* Hf(HBr)(NH)* formation from Hf(NH2)Br* on Hf/N-terminated HfN(100): harmonic transition-state theory on RPBE//rev-vdW-DF2 (remark: the program warned about an electronic state; a pose with a barely broken bond is lower; probably too high; only an estimate, as no saddle converged) log10 of the backward rate constant in s⁻¹ (300 °C) 13.1
* MoSi2(10-11) surface reaction SiH2F* → SiH2* + F* (hexagonal crystal structure, Si-terminated slab): harmonic transition-state theory on rev-vdW-DF2 (remark: this method missed its lab check on barriers; the surface itself rearranges; further bonds break past the saddle) log10 of the backward rate constant in s⁻¹ (300 °C, per site at unit coverages) 9.8
* WO2Cl2* + BH2* → WO2Cl* + BH2Cl* on W(110): harmonic transition-state theory on optB88-vdW//rev-vdW-DF2 (remark: the same calculation in rev-vdW-DF2 missed its lab check on barriers; an earlier saddle may be higher) log10 of the backward rate constant in s⁻¹ (300 °C, per site at unit coverages) 9.3
* Ni(CH3CH(CH3)NCHCHNC(CH3)CH3)* → Ni* + CH3CH(CH3)NCHCHNC(CH3)CH3* on Ni/Si-terminated NiSi(111): harmonic transition-state theory on r2SCAN+rVV10//rev-vdW-DF2 (remark: the same calculation in rev-vdW-DF2 missed its lab check on barriers; the surface itself rearranges; the saddle has no imaginary mode on a rigid slab; the barrier may be far too high, as the path may not begin at the reactant's lowest pose) log10 of the backward rate constant in s⁻¹ (300 °C, per site at unit coverages) 1.5
* decomposition of adsorbed Zn(C2H5)2F to adsorbed Zn(C2H5)F and adsorbed C2H5 on the Ir(111) surface: harmonic transition-state theory on RPBE//rev-vdW-DF2 (remark: no saddle, as the path falls straight to the products; a reactant or product has no intact minimum) log10 of the backward rate constant in s⁻¹ (300 °C, per site at unit coverages) -0.2
* Si3H8* → SiH3SiHSiH3* + H* on Ru/Si-terminated RuSi(110) with the CsCl structure: harmonic transition-state theory on RPBE//rev-vdW-DF2 (remark: a bond is so stretched that an adsorbate may be little more than its pieces; the surface itself rearranges; it probably has a faster way to split) log10 of the backward rate constant in s⁻¹ (300 °C, per site at unit coverages) 8.4
* the reaction Ru(CH3CH(CH2)CH3)Cl3* + H* → RuCl3* + CH3CH(CH3)CH3* on Al-terminated RuAl(100): harmonic transition-state theory on rev-vdW-DF2 (remark: this method missed its lab check on barriers; a bond is so stretched that an adsorbate may be little more than its pieces) log10 of the backward rate constant in s⁻¹ (300 °C, per site at unit coverages) 10.1
* splitting of surface-bound CH3OH into surface-bound CH2OH and one H adatom on Ru(10-15) with C6H5C2H5 preadsorbed at an areal density of 1.8 nm⁻², 1.69 nm² cell, PhEt: ethylbenzene: harmonic transition-state theory on RPBE//rev-vdW-DF2 log10 of the backward rate constant in s⁻¹ (300 °C, per site at unit coverages) 3.1
* chlorine abstraction from adsorbed Al(CH3CH(CH2)CH3)2Cl by the aluminum/iridium-terminated (110) face of IrAl to leave Al(CH3CH(CH2)CH3)2 and Cl on the surface: harmonic transition-state theory on rev-vdW-DF2 (remark: this method missed its lab check on barriers; the saddle has no imaginary mode on a rigid slab; the saddle is mainly another motion than the bond's breaking) log10 of the backward rate constant in s⁻¹ (300 °C, per site at unit coverages) 11.3, log10 of the reaction probability per collision from the gas (300 °C) 0.0
* reaction Al(CH3)3Cl* + TiCpCl2* → Ti(CH3)CpCl2* + Al(CH3)2Cl* on Al-terminated γ-TiAl(110): harmonic transition-state theory on RPBE//rev-vdW-DF2 (remark: may include the slab's own magnetism; only an estimate, as no saddle converged) log10 of the backward rate constant in s⁻¹ (300 °C, per site at unit coverages) 10.5
* bond scission of adsorbed H2O2 that gives OOH* and H* on rhodium (111): harmonic transition-state theory on RPBE//rev-vdW-DF2 (remark: a bond is so stretched that an adsorbate may be little more than its pieces; only an estimate, as no saddle converged; further bonds break past the saddle) log10 of the backward rate constant in s⁻¹ (300 °C, per site at unit coverages) 4.9
* the reaction CuCl* → Cu* + Cl* on Al-terminated θ-CuAl2(001) precovered with 4.1 CH3 per nm², 1.46 nm² cell: harmonic transition-state theory on rev-vdW-DF2 (remark: this method missed its lab check on clean surfaces' barriers; the surface itself rearranges; an adsorbed atom has sunk below the surface; no saddle, as the path falls straight to the products) log10 of the backward rate constant in s⁻¹ (300 °C, per site at unit coverages) 7.4
* the reaction CoH(PF3)4* → CoH(PF3)3* + PF3* on Si-terminated CoSi2(111): harmonic transition-state theory on RPBE//rev-vdW-DF2 log10 of the backward rate constant in s⁻¹ (300 °C, per site at unit coverages) -6.1, log10 of the reaction probability per collision from the gas (300 °C) -21.9
* BI(a) → B(a) + I(a) dissociation step on the Mo(110) facet: harmonic transition-state theory on RPBE//rev-vdW-DF2 (remark: no saddle was found on the path) log10 of the backward rate constant in s⁻¹ (300 °C, per site at unit coverages) 5.9
* surface reaction AlI2(ads) + NiCl2(ads) → AlClI2(ads) + NiCl(ads) on Al/Ni-terminated NiAl(110): harmonic transition-state theory on r2SCAN+rVV10//rev-vdW-DF2 (remark: the same calculation in rev-vdW-DF2 missed its lab check on barriers; a pose with a barely broken bond is lower; further bonds break past the saddle) log10 of the backward rate constant in s⁻¹ (300 °C, per site at unit coverages) 7.9
* the reaction cyclo[C(CH3)(SiCl)CHCHCHCH]* → cyclo[C(CH3)(Si)CHCHCHCH]* + Cl* on Si-terminated PtSi(011) (axes b < a < c): harmonic transition-state theory on optB88-vdW//rev-vdW-DF2 (remark: the same calculation in rev-vdW-DF2 missed its lab check on barriers) log10 of the backward rate constant in s⁻¹ (300 °C, per site at unit coverages) 7.4
* surface reaction Mo(NH2)(CO)(ads) → Mo(NH2)(ads) + CO(ads) on Mo/N-terminated β-Mo2N(001): harmonic transition-state theory on r2SCAN+rVV10//rev-vdW-DF2 (remark: the same calculation in rev-vdW-DF2 missed its lab check on barriers; a lower minimum than the products' lies just after the saddle) log10 of the backward rate constant in s⁻¹ (300 °C, per site at unit coverages) 10.7
* Cl atom transfer from adsorbed Si2Cl6 to the Si-terminated NiSi2(111) surface, leaving SiCl2SiCl3*: harmonic transition-state theory on RPBE//rev-vdW-DF2 log10 of the backward rate constant in s⁻¹ (300 °C, per site at unit coverages) -4.3, log10 of the reaction probability per collision from the gas (300 °C) -18.0
* SiCl2F2* → SiClF2* + Cl* on Co/Si-terminated CoSi(100): harmonic transition-state theory on r2SCAN+rVV10//rev-vdW-DF2 (remark: the same calculation in rev-vdW-DF2 missed its lab check on barriers; DFT didn't follow the whole path; the slab's lower magnetic state isn't used) log10 of the backward rate constant in s⁻¹ (300 °C, per site at unit coverages) -0.1, log10 of the reaction probability per collision from the gas (300 °C) -1.8
* step in which adsorbed Al(C2H5)3Cl and adsorbed Ti(CH3)Cl2 react to give adsorbed Al(C2H5)2Cl and adsorbed Ti(C2H5)(CH3)Cl2 on Al-terminated Al3Ti(110): harmonic transition-state theory on r2SCAN+rVV10//rev-vdW-DF2 (remark: the same calculation in rev-vdW-DF2 missed its lab check on barriers; the saddle is only one stage's, and another may be higher; the barrier may be too low, as DFT didn't follow the whole path; DFT didn't follow the whole path) log10 of the backward rate constant in s⁻¹ (300 °C, per site at unit coverages) 3.0
* surface reaction SiI4_ads → SiI3_ads + I_ads on C54-type TiSi2(131) terminated by both Si and Ti atoms (axis convention a < b < c): harmonic transition-state theory on optB88-vdW//rev-vdW-DF2 (remark: the same calculation in rev-vdW-DF2 missed its lab check on barriers; it probably has a faster way to split; no saddle, as the path falls straight to the products; a reactant or product has no intact minimum) log10 of the backward rate constant in s⁻¹ (300 °C, per site at unit coverages) 1.1
* elementary step CCHCHCHCCC* → CCHCHCHC* + C2* on CoAl(110) with mixed Al/Co termination: harmonic transition-state theory on optB88-vdW//rev-vdW-DF2 (remark: the same calculation in rev-vdW-DF2 missed its lab check on barriers; the program warned about an electronic state) log10 of the backward rate constant in s⁻¹ (300 °C, per site at unit coverages) 2.8
* TaCl4_ads → TaCl3_ads + Cl_ads on silicon-terminated TaSi2(10-12): harmonic transition-state theory on rev-vdW-DF2 (remark: this method missed its lab check on barriers; the surface itself rearranges) log10 of the backward rate constant in s⁻¹ (300 °C, per site at unit coverages) 6.2
* HCHO* → CH2* + O* on the Sc/Si-terminated ScSi(010) surface (lattice constants c < a < b): harmonic transition-state theory on rev-vdW-DF2 (remark: this method missed its lab check on barriers; the program warned about an electronic state) log10 of the backward rate constant in s⁻¹ (300 °C, per site at unit coverages) -2.9
* conversion of IrCl3* + H* into IrCl2* + HCl* on the Si-terminated IrSi(011) slab (bulk cell with b < a < c): harmonic transition-state theory on rev-vdW-DF2 (remark: this method missed its lab check on barriers; a lower path, on which other bonds change too, may exist) log10 of the backward rate constant in s⁻¹ (300 °C, per site at unit coverages) 7.3
* conversion of adsorbed Co(CO)3(NO) and adsorbed oxygen into adsorbed Co(CO)2(NO) and adsorbed CO2 on Co(0001): harmonic transition-state theory on r2SCAN+rVV10//rev-vdW-DF2 (remark: the same calculation in rev-vdW-DF2 missed its lab check on barriers; its magnetic state may differ from rev-vdW-DF2's; only an estimate, as no saddle converged) log10 of the backward rate constant in s⁻¹ (300 °C, per site at unit coverages) 6.6
* the reaction SiF3I* → SiF3* + I* on Si-terminated Mo3Si(110): harmonic transition-state theory on RPBE//rev-vdW-DF2 log10 of the backward rate constant in s⁻¹ (300 °C, per site at unit coverages) 1.5, log10 of the reaction probability per collision from the gas (300 °C) -8.1